DFT results

Hf(NO3)4 adsorbed on TiN(111) with a full monolayer of O at the next-layer N lattice sites and 1/3 ML H bonded to O (lateral cell area: 0.93 nm²) was studied in transition-state theory on rev-vdW-DF2//r2SCAN+rVV10 (remark: not checked against measurements; includes a rearrangement of the surface), where its Arrhenius E<sub>des</sub> for intact molecular desorption at 250 °C equals 1.46 eV, its base-10 logarithm of the rate constant for desorption of the intact molecule in s⁻¹ at 150 °C equals 2.8, its base-10 logarithm of the rate constant for desorption of the intact molecule in s⁻¹ at 250 °C equals 6.2, its base-10 logarithm of the rate constant for desorption of the intact molecule in s⁻¹ at 350 °C equals 8.4 and its base-10 logarithm of the rate constant for desorption of the intact molecule in s⁻¹ at 450 °C equals 10.0.
Within transition-state theory on ωB97M-V//r2SCAN+rVV10, tricarbonyl(trimethylenemethane)ruthenium adsorbed on a full inhibitor layer of trimethoxy(phenyl)silane (bound by SiPh(OMe)3 + H* → SiC8H11O2* + CH4O; 2.1 per nm²) on a-SiO<sub>2</sub> (4.1 OH/nm²) (lateral cell area: 1.45 nm²) (remark: not checked against measurements; one patch of a glass that a learned potential made; the slab has a lower form; with estimated vibrations) is found to have an Arrhenius E<sub>des</sub> for intact molecular desorption at 250 °C of 0.62 eV, a base-10 logarithm of the rate constant for desorption of the intact molecule in s⁻¹ at 150 °C of 10.2, a base-10 logarithm of the rate constant for desorption of the intact molecule in s⁻¹ at 250 °C of 11.6 and a base-10 logarithm of the rate constant for desorption of the intact molecule in s⁻¹ at 350 °C of 12.5.
Within transition-state theory on r2SCAN+rVV10, tricarbonyl(trimethylenemethane)ruthenium adsorbed on a full inhibitor layer of (dimethylamino)trimethylsilane (bound by SiMe3(NMe2) + H* → SiC3H9* + C2H7N; 2.0 per nm²), less one molecule per cell, on β-Si<sub>3</sub>N<sub>4</sub>(0001) with mixed OH/NH termination (6.0 and 6.0 groups per nm², respectively) (lateral cell area: 1.50 nm²) (remark: not checked against measurements; the slab has a lower form; with estimated vibrations) is found to have an Arrhenius E<sub>des</sub> for intact molecular desorption at 250 °C of 0.59 eV, a log10(A<sub>des</sub> / s⁻¹) for molecular desorption at 250 °C of 17.6, a base-10 logarithm of the rate constant for desorption of the intact molecule in s⁻¹ at 150 °C of 10.5, a base-10 logarithm of the rate constant for desorption of the intact molecule in s⁻¹ at 250 °C of 11.9 and a base-10 logarithm of the rate constant for desorption of the intact molecule in s⁻¹ at 350 °C of 12.8.
Within transition-state theory on optB88-vdW//r2SCAN+rVV10, tetrakis(dimethylamido)hafnium adsorbed on a full inhibitor layer of benzenethiol (bound by PhSH → C6H5* + S* + ½ H2; 2.0 per nm²), less one molecule per cell, on bare W(110) (1.48 nm² cell) (remark: not checked against measurements; with estimated vibrations) is found to have an Arrhenius E<sub>des</sub> for intact molecular desorption at 250 °C of 1.50 eV, a base-10 logarithm of the rate constant for desorption of the intact molecule in s⁻¹ at 150 °C of 5.8, a base-10 logarithm of the rate constant for desorption of the intact molecule in s⁻¹ at 250 °C of 9.3 and a base-10 logarithm of the rate constant for desorption of the intact molecule in s⁻¹ at 350 °C of 11.6.
Within transition-state theory on HSE06-D3(BJ)//r2SCAN+rVV10, Mo(CO)6 adsorbed on a full inhibitor layer of hexanethiol (bound by HexSH + OH* → C6H13S* + H2O; 4.5 per nm²), less one molecule per cell, on amorphous Al2O3 with 7.2 OH per nm² (1.11 nm² cell) (remark: not checked against measurements; one patch of a glass that a learned potential made; the slab has a lower form; with estimated vibrations) is found to have an Arrhenius E<sub>des</sub> for intact molecular desorption at 250 °C of 0.46 eV, a base-10 logarithm of the rate constant for desorption of the intact molecule in s⁻¹ at 150 °C of 10.9, a base-10 logarithm of the rate constant for desorption of the intact molecule in s⁻¹ at 250 °C of 12.0 and a base-10 logarithm of the rate constant for desorption of the intact molecule in s⁻¹ at 350 °C of 12.7.
Within transition-state theory on optB88-vdW//r2SCAN+rVV10, tetrakis(tert-butoxo)hafnium adsorbed on a full inhibitor layer of acetic acid (bound by AcOH + OH* → C2H3O2* + H2O; 6.7 per nm²) on a-HfO<sub>2</sub> (6.7 OH/nm²) (lateral cell area: 1.19 nm²) (remark: not checked against measurements; crowded by its periodic images; one patch of a glass that a learned potential made; with estimated vibrations) is found to have an Arrhenius E<sub>des</sub> for intact molecular desorption at 250 °C of 1.59 eV, a base-10 logarithm of the rate constant for desorption of the intact molecule in s⁻¹ at 150 °C of 6.2, a base-10 logarithm of the rate constant for desorption of the intact molecule in s⁻¹ at 250 °C of 9.9 and a base-10 logarithm of the rate constant for desorption of the intact molecule in s⁻¹ at 350 °C of 12.3.
Within transition-state theory on optB88-vdW//r2SCAN+rVV10, RuO4 adsorbed on a full inhibitor layer of 3-hexyne (bound by hexyne → C6H9* + ½ H2; 3.2 per nm²), less one molecule per cell, on bare Ru(0001) (1.57 nm² cell) (remark: not checked against measurements; with estimated vibrations) is found to have an Arrhenius E<sub>des</sub> for intact molecular desorption at 250 °C of 3.42 eV, a base-10 logarithm of the rate constant for desorption of the intact molecule in s⁻¹ at 150 °C of -23.1, a base-10 logarithm of the rate constant for desorption of the intact molecule in s⁻¹ at 250 °C of -15.2 and a base-10 logarithm of the rate constant for desorption of the intact molecule in s⁻¹ at 350 °C of -10.0.